Simulation summary

Q: What does r2SCAN give for CaYNO in P4/mmm?
A: The computed band-gap energy is 1.14 eV.

Task: estimate the r2SCAN result for BaTaO$_3$ in P4/mmm.
Answer: volume per atom 13.7 Å^3/atom

Task: estimate the MS-PBEl result for TiW in Pmm2 (remark: doubtful: the average over energy may be far from the value at the Fermi level itself, and can even change the other way).
Answer: N(E) within ~0.2 eV of E$_F$ 0.801 states/eV per atom

Task: estimate the r2SCAN result for PtNiAgAl$_3$ in P4mm (keeping the PtNiCuAl$_3$ lattice).
Answer: N(E) within ~0.2 eV of E$_F$ 0.263 states/eV per atom

Task: estimate the MEAM (force field) result for L12 MnNi$_3$ (-1.6% equibiaxial strain in (001)).
Answer: E$_{strained}$ − E$_{unstrained}$ 3.999 meV per atom and average in-plane stress (tensile positive) -3.645 GPa

Task: estimate the Stillinger-Weber (force field) result for Hg2Zn3S2Te3 in R3m (-0.5% biaxial strain in the (10-10) plane).
Answer: E$_{strained}$ − E$_{unstrained}$ 0.409 meV per atom and average in-plane stress (tensile positive) -0.485 GPa

Q: What does PET-OMAD-S (machine-learned potential) give for Pb2SiGe3 in Cm (remark: without LO-TO splitting)?
A: The highest Γ-point phonon frequency is 352 cm-1.

Q: What does GW (G0W0 from r2SCAN) give for CaGa$_2$P$_2$O$_7$ in R32 (keeping the CaGa$_2$As$_2$O$_7$ lattice)?
A: The computed minimum direct band gap is 5.765 eV.

Task: estimate the GW (G0W0 from r2SCAN) result for Sc$_2$InAlN$_4$ in C2/m.
Answer: computed minimum direct band gap 3.068 eV

Task: estimate the HISS result for Nb$_4$VCrC$_2$N$_4$ in Cm.
Answer: N(E) within ~0.4 eV of E$_F$ 0.243 states/eV per atom and mixing energy relative to Nb$_2$VCN$_2$ and Nb$_2$CrCN$_2$ in the Amm2 structure -16.47 meV per atom

Task: estimate the PET-OMat-S (machine-learned potential) result for AuPN$_2$ in I$\bar{4}$2d.
Answer: volume per atom 11.5 Å^3/atom

Task: estimate the MACE-MPA-0 (machine-learned potential) result for theta-MnN in I4/mmm.
Answer: volume per atom 9.1 Å^3/atom

Task: estimate the HSE06 result for V$_3$Nb in P4/mmm (remark: without LO-TO splitting).
Answer: highest Γ-point phonon frequency 257 cm-1

Q: What does PBEsol give for ZrGe$_2$C$_3$ in Imm2?
A: The volume per atom is 13.3 Å^3/atom.

Q: What does rigid-ion Morse (force field) give for MgZn3O4 in P-4m2 (+1% biaxial strain in the (001) plane)?
A: The E$_{strained}$ − E$_{unstrained}$ is 0.512 meV per atom and the average in-plane stress (tensile positive) is 0.677 GPa.

Q: What does HSE06 give for A15 Mo3Sn in Pm-3n (-2% biaxial strain in the (001) plane)?
A: The computed band-gap energy is 0.00 eV.

Q: What does HISS give for Mg$_2$C$_3$ in C2/m (remark: without LO-TO splitting)?
A: The highest Γ-point phonon frequency is 1772 cm-1.

Q: What does r2SCAN give for Sc2Se2Te in Immm (+0.5% biaxial strain in the (100) plane)?
A: The computed minimum direct band gap is 1.566 eV.

Q: What does LDA give for Cd$_2$Si$_2$PAs$_3$ in C2?
A: The volume per atom is 22.5 Å^3/atom.

Q: What does PBEsol give for GaBAsSb in Pmm2?
A: The bulk modulus B$_0$ is 81 GPa.

Q: What does PBEsol give for TaNbCo6Al4 in I4/mmm?
A: The bulk modulus B$_0$ is 208 GPa.

Task: estimate the r2SCAN+SOC result for Lu$_6$WS$_{12}$ in R$\bar{3}$ (remark: doubtful: it includes the strain energy of another functional's geometry).
Answer: ΔH$_f$ -1.85 eV/atom

Q: What does r2SCAN give for Sc$_3$LuO$_6$ in P3m1?
A: The volume per atom is 11.4 Å^3/atom.

Q: What does WC give for hexagonal Mn3Ge in P63/mmc (+2.4% biaxial strain in the (0001) plane)?
A: The N(E) within ~0.2 eV of E$_F$ is 0.971 states/eV per atom, the electron spin polarization in an energy window around E$_F$ is -16.92 % and the largest atomic spin magnetic moment is 2.885 Bohr magnetons.
Experiment gives unstrained Mn3Ge (D0_19, P63/mmc) an ordered moment of 2.4 μB (for Mn, 77 K, composition Mn3.4Ge).

Task: estimate the MACE-MPA-0 (machine-learned potential) result for Sr$_2$Fe$_2$OS$_2$Br$_2$ in I4/mmm.
Answer: volume per atom 22.1 Å^3/atom

Task: estimate the r2SCAN result for SnGe$_6$C in P3m1 (+0.75% axial strain in the [0001] direction).
Answer: a-axis length 3.899 Å, lattice constant c 13.12 Å, D$_{calc}$ 5.443 g/cm3, mean nearest-neighbor separation 2.329 Å, minimum first-shell distance around C 2.031 Å and maximum distance from C to its first-shell neighbors 2.031 Å

Task: estimate the rev-vdW-DF2 result for NbW3 in Immm (at 4 GPa).
Answer: N(E) within ~0.2 eV of E$_F$ 0.392 states/eV per atom and mean magnitude of the group velocity on the Fermi surface 7.875 10⁵ m/s

Q: What does PBEsol give for Ni4InGe3 in Im-3m (remark: without LO-TO splitting)?
A: The highest Γ-point phonon frequency is 243 cm-1.

Task: estimate the HSE06 result for CdMnSe$_2$ in Pmm2 (remark: not the ground state).
Answer: net spin moment 1.25 Bohr magnetons per atom

Task: estimate the PBEsol+SOC result for CoAu$_2$AgIn in P3m1.
Answer: N(E) within ~0.2 eV of E$_F$ 0.930 states/eV per atom, largest atomic spin magnetic moment 1.451 Bohr magnetons and magnitude of the largest atomic orbital magnetic moment 0.137 Bohr magnetons

Task: estimate the GW (G0W0 from PBEsol) result for Sc$_2$O$_2$S in P$\bar{3}$m1 (-4.5% axial strain in the [0001] direction).
Answer: computed band-gap energy 4.19 eV

Task: estimate the B3LYP result for CsBe$_4$P$_2$As in P4/mmm.
Answer: computed band-gap energy 1.74 eV